Calculated properties

With DFT-r2SCAN, we obtain for Al on the Sn site in SnCaSr2Te4 in No. 10 (1 in 4) a lattice constant a of 8.003 Å, a unit-cell parameter b of 4.608 Å, a unit-cell parameter c of 8.010 Å, a mean distance between the dopant and its 6 nearest neighbours of 3.090 Å and a change in cell volume per atom of -1.286 %.